crystal  space group  case  theory  remark  result  experiment
Sr₃Au₂Sn₂  C2/m  (001) facet, film 7.6 angstroms in thickness  HSE06  doubtful: it includes the strain energy of another functional's geometry  surface energy 0.72 J/m²  -
VCr₇  I4/mmm  (100) facet, film 10.0 angstroms in thickness  vdW-DF2  doubtful: it includes the strain energy of another functional's geometry  surface energy 2.69 J/m²  -
ZrTiNi₂Ge₂  R3m  Sc(Zr), 1 out of 4  r2SCAN+rVV10  -  calculated widest gap near the Fermi level 0.735 eV; calculated gap between filled and empty levels 0.000 eV  -
MgInF₅  C2/c  neutral V(F) (site 1 of 3), 28-atom supercell  TASK  -  net spin moment of the cell 0.999 μB  -
Ag₄Sn  I4/m  (101) facet, film 7.1 angstroms in thickness  PBEsol  -  density of states within about 0.2 eV of the Fermi level 0.414 states/eV per atom  -
InAl₅P₂Sb₄  Cm  -  HSE06  -  calculated widest gap near the Fermi level 0.991 eV; calculated gap between filled and empty levels 0.991 eV  -
Pb₂SeO₄F₂  C2/c  -  HSE06  -  shortest distance between two atoms 1.633 Å  -
indium(III) chloride  C2/m  -  r2SCAN  doubtful: it includes the strain energy of another functional's geometry  formation energy -1.40 eV per atom  formation enthalpy = -128.4 kcal/mol, or -1.392 eV/atom (298 K)
Hf₂ZrC₃  I4/mmm  (110) facet, film 9.3 angstroms in thickness  r2SCAN+SOC  -  work function 3.97 eV  -
TiNb3Al6Pt6  Pmm2  -  r2SCAN  -  density 11.06 g/cm³; mean distance to the nearest neighbour 2.652 Å; lattice constant a 3.909 Å; lattice constant b 8.121 Å; lattice constant c 7.848 Å; mean distance from Nb to its 12 nearest neighbours 2.816 Å  -
La₂ZrRh₄Sb₃  P-4m2  neutral V(Rh) (site 1 of 3), pure-element reservoirs, 30-atom supercell  SevenNet-0 (machine-learned potential)  -  formation energy 0.74 eV  -
Nb5W2Mo5  C2/m  -  r2SCAN+SOC  -  density of states within about 0.4 eV of the Fermi level 0.584 states/eV per atom  -
cerium monoxide  Fm-3m  neutral V(O), 32-atom supercell  r2SCAN+D3(BJ)+SOC  -  density of states within about 0.4 eV of the Fermi level 2.002 states/eV per atom  -
TaWGe₂Si₂  P4/mmm  -  PBEsol  -  calculated band gap 0.00 eV  -
Hf₂SnS₆  -  neutral V(S) in a sheet, pure-element reservoirs, 36-atom supercell  PBEsol  -  formation energy 1.43 eV  -
Ti₅Sb₃  P6₃/mcm  W(Ti) (8-fold site), 1 out of 20  r2SCAN  -  substitution energy 2.07 eV  -
Cs₂MoF₅  P4/mmm  neutral Csᵢ, 32-atom supercell  TM  doubtful  net spin moment of the cell 0.004 μB; largest spin moment on one atom 2.291 μB  -
InAl4P3Sb2  R3m  -  HSE06  -  calculated widest gap near the Fermi level 1.178 eV; calculated gap between filled and empty levels 1.178 eV  -
Mo3WCr2Pd2N2  Fmmm  -  r2SCAN  doubtful  volume 13.2 Å³ per atom  -
La2AsSb  P63/mmc  neutral La vacancy, 32-atom cell  r2SCAN  -  density of states within about 0.4 eV of the Fermi level 0.406 states/eV per atom  -
KFeCr₂O₈  C2/m  -  r2SCAN  not the ground state  calculated widest gap near the Fermi level 1.236 eV; calculated gap between filled and empty levels 1.236 eV  -
BaIrO₅  P-1  -  LDA  -  density of states within about 0.4 eV of the Fermi level 0.585 states/eV per atom  -
Y4AgZn  P4/mmm  (110) surface, 12.5 Å film  r2SCAN  -  calculated band gap 0.00 eV  -
RbCl  R3m  S substituting for Cl (site 2 of 2), 12.5% S  PBEsol  -  net spin moment of the cell 1 μB  -